{"compound": "Fe₂Si", "space_group": "P-3m1, #164", "system": "Cd_Si, 1 in 12", "method": "r2SCAN meta-GGA", "remark": "doubtful", "substitution energy [eV]": 2.80}
{"compound": "ScNb₂Rh₉", "space_group": "P4/mmm, #123", "system": "Pt_Rh (site 4 of 4), 2.78% Pt", "method": "mBEEF", "density of states within about 0.4 eV of the Fermi level [states/eV per atom]": 0.657}
{"compound": "Mo₄Ni₃", "space_group": "Cmmm, #65", "system": "Mn_Mo (15-fold site), 1 in 16", "method": "HSE06 hybrid DFT", "remark": "doubtful: the cells may be in different spin or electronic states, so their differences needn't come from the stated change", "density of states within about 0.4 eV of the Fermi level [states/eV per atom]": 0.550}
{"compound": "Zr₆AlO", "space_group": "R-3, #148", "system": "(11-20) face, 8.4 Å film", "method": "HSE06 hybrid DFT", "theoretical band gap [eV]": 0.00}
{"compound": "Na3H2I", "system": "(100) film, about 9 Å thick (on the ordered crystal's own axes)", "method": "HSE06 hybrid DFT", "theoretical smallest direct gap [eV]": 4.429}
{"compound": "L12 TaCo₃", "system": "Si_Co, 1 in 24", "method": "GGA-PBEsol", "density of states within about 0.4 eV of the Fermi level [states/eV per atom]": 0.935}
{"compound": "ScMnFeCoC", "space_group": "Pmmm, #47", "method": "GGA-PBEsol", "volume [Å³ per atom]": 11.0}
{"compound": "SrMg3SnN4", "space_group": "Cm", "system": "(010) surface, 6.9 Å film", "method": "GGA-PBEsol", "ionization potential [eV]": 4.04}